Calculated properties

1. AgMg2InTe4 [P-42m]: DFT (r2SCAN) shear modulus 13.7 GPa, Young's modulus 36.9 GPa
2. Bi2SiO5 [Cmc21]: r²SCAN+rVV10 shear modulus 53 GPa, Young's modulus 133 GPa
3. Zr6Ge2Si [P-62m]: DFT (r2SCAN) shear modulus 75 GPa, Young's modulus 188 GPa
4. Mg13Cd4In2Te18 [Pmm2]: DFT (r2SCAN) shear modulus 13 GPa, Young's modulus 34 GPa